Q: What does HSE give for Al2In4AsPSb4 [C2]?
A: The mean distance from P to its 4 nearest neighbours is 2.540 Å and the mean distance from As to its 4 nearest neighbours is 2.624 Å.

Task: estimate the HSE result for ordered ZnSn0.5Si0.5As0.5P1.5 [P1].
Answer: mean distance from P to its 4 nearest neighbours 2.393 Å

Q: What does r²SCAN give for AlGa4PN3Sb [Cm]?
A: The mean distance from P to its 4 nearest neighbours is 2.308 Å and the mean distance from N to its 4 nearest neighbours is 2.014 Å.

Task: estimate the r²SCAN result for Ga4Al3N5AsP [Cm].
Answer: mean distance from P to its 4 nearest neighbours 2.317 Å and mean distance from As to its 4 nearest neighbours 2.383 Å

Q: What does GGA-PBEsol give for AlIn3N2SbP [Cm]?
A: The mean distance from P to its 4 nearest neighbours is 2.491 Å and the mean distance from Sb to its 4 nearest neighbours is 2.638 Å.

Q: What does r²SCAN give for Mg2Ge2P3N [C2]?
A: The mean distance from P to its 4 nearest neighbours is 2.431 Å and the mean distance from N to its 4 nearest neighbours is 2.017 Å.

Q: What does HSE06+D3 give for HgPO2I [P2_1/m]?
A: The mean distance from P to its 4 nearest neighbours is 1.855 Å.

Task: estimate the GGA-PBEsol result for ZnBeSi2Sb2P2 [C2].
Answer: mean distance from P to its 4 nearest neighbours 2.305 Å and mean distance from Sb to its 4 nearest neighbours 2.509 Å

Q: What does r²SCAN give for ordered InAs0.5P0.5 [Cm]?
A: The mean distance from P to its 4 nearest neighbours is 2.574 Å and the mean distance from As to its 4 nearest neighbours is 2.628 Å.

Task: estimate the r²SCAN result for ordered MgGeAs1.5P0.5 [C2].
Answer: mean distance from P to its 4 nearest neighbours 2.443 Å and mean distance from As to its 4 nearest neighbours 2.522 Å

Q: What does HSE give for ordered Ga0.75Al0.25P [Pm]?
A: The mean distance from P to its 4 nearest neighbours is 2.368 Å.

Q: What does GGA-PBEsol give for ordered In1.5Al0.5NP [Cm]?
A: The mean distance from P to its 4 nearest neighbours is 2.434 Å.

Task: estimate the r²SCAN result for ordered InAs0.25P0.75 [Cm].
Answer: mean distance from P to its 4 nearest neighbours 2.567 Å and mean distance from As to its 4 nearest neighbours 2.618 Å

Task: estimate the r²SCAN result for Ga4In2SbP5 [Cm].
Answer: mean distance from P to its 4 nearest neighbours 2.444 Å and mean distance from Sb to its 4 nearest neighbours 2.651 Å

Task: estimate the r²SCAN result for In2Ga2AlAs4P [Cm].
Answer: mean distance from P to its 4 nearest neighbours 2.449 Å and mean distance from As to its 4 nearest neighbours 2.530 Å

Task: estimate the r²SCAN result for Cd2Sn2P3Sb [C2].
Answer: mean distance from P to its 4 nearest neighbours 2.569 Å

Task: estimate the r²SCAN result for Al5NP3Sb [Cm].
Answer: mean distance from P to its 4 nearest neighbours 2.368 Å

Task: estimate the GGA-PBEsol result for BiSn2Zn2P2As [C2].
Answer: mean distance from P to its 4 nearest neighbours 2.473 Å and mean distance from Bi to its 4 nearest neighbours 2.762 Å